Simulation summary

SnGe (space group R-3m), (11-20) surface, 8.6 Å film, hydrogen-capped by LDA => ionization energy 4.61 eV
TaNbAsP(010) slab (space group Imm2, no. 44), 3.4 Å thin film by PBEsol => ionization energy 4.86 eV